Simulation summary

HgPb2O2I2 (space group C2/m)
functional: HSE
calculated VBM–CBM gap: 2.64 eV

AgLaSrTe3 (space group Cmcm)
functional: r2SCAN+rVV10
calculated VBM–CBM gap: 1.30 eV

Bi2Ti8Sb (space group C2/m)
functional: r²SCAN
5s-projected electron count per Sb site in the occupied bands: 1.5
occupied Sb 5s band center relative to the Fermi level: -10.64 eV
5p-projected electron count per Sb site in the occupied bands: 3.7
occupied Sb 5p band center relative to the Fermi level: -4.17 eV

PdCuAgF6 (space group P4_2nm)
functional: r2SCAN+U
P(E_F): -100 %

Ta4CrFe3 (space group P4/mmm)
functional: r²SCAN
shear modulus μ: 88.3 GPa
Young's modulus: 233 GPa
negative ratio of transverse to axial strain: 0.32
density ρ: 13.6 g/cm³
modulus of hydrostatic compression: 213 GPa
A_U: 0.11

AlAuNiTi (space group F-43m)
functional: r²SCAN
mean Bader charge on titanium atoms: 1.47 e
mean Bader charge on nickel atoms: -0.94 e
mean Bader charge on gold atoms: -2.12 e
mean Bader charge on aluminum atoms: 1.58 e

Au2PdCa4 (space group R-3m)
functional: r²SCAN
volume per atom: 26.0 Å³/atom

HfSc5P6 (space group C2/m)
functional: r²SCAN
product of resistivity and electron mean free path along the least favourable axis: 28.6 ×10⁻¹⁶ Ω m²

NiMg2Ba (space group Cmcm)
functional: r²SCAN
real part of the dielectric function at 633 nm: -5.2
imaginary part of the dielectric constant at a wavelength of 633 nm: 15

CuNi4La (space group P-6m2)
functional: r²SCAN
modulus of the copper nuclear quadrupole coupling e²Qq/h: 32.8 MHz
highest nuclear quadrupole resonance frequency of copper: 16.4 MHz

NiCo2Zr8 (space group C2/m)
functional: r²SCAN
total magnetic moment per atom: 0.00 μ_B/atom

MnRhSe4 (space group P2/m)
functional: r2SCAN+rVV10
electronic DOS at the Fermi energy: 0.42 per eV per atom